{"formula": "thermal ALD of Rh on Rh(111) using Rh(acac)(CO)2 and HCOOH", "case": "doses: 10 Pa for 2 s then 100 Pa for 10 s, with 5 s purges, acac: acetylacetonate", "xc": "a mean-field microkinetic model on RPBE//rev-vdW-DF2 (worse than guessing on published processes)", "remark": "this model missed its lab check; the model has no sink for the precursor's carbon, so any that stays limits growth; saturation is unsure, as dense layers rebuild the surface; no growth of Rh, with solid C favoured; that may be false, as this functional puts deposition too far uphill", "net growth per cycle (GPC) of Rh at 200 °C [atoms/nm²]": 0.00, "net growth per cycle (GPC) of Rh at 300 °C [atoms/nm²]": 0.00, "net growth per cycle (GPC) of Rh at 400 °C [atoms/nm²]": 0.011}
{"formula": "thermal ALD of RhSi on Si-terminated MnP-type RhSi(011) (axes b < a < c) from Rh(acac)3, then SiHCl3, then H2", "case": "doses: 10 Pa for 2 s then 100 Pa for 10 s then 100 Pa for 10 s, with 5 s purges, acac: acetylacetonate", "xc": "a mean-field microkinetic model on r2SCAN+rVV10//rev-vdW-DF2 (worse than guessing on published processes)", "remark": "this model missed its lab check; growth from the precursor alone may be false; the model has no sink for the precursor's carbon, so any that stays limits growth; some by-products' volatility is assumed; no growth of RhSi, with solid SiO2 favoured; that may be false, as this functional puts deposition too far uphill; not yet steady", "net growth per cycle (GPC) of Rh at 200 °C [atoms/nm²]": 0.00, "net growth per cycle (GPC) of Si at 200 °C [atoms/nm²]": 0.00}